Simulation summary

When ordered HfS1.5Se0.5 (space group Cm) is calculated with r2SCAN+D3(BJ), the mean distance from the Hf site to its 4 nearest neighbours is 2.442 Å.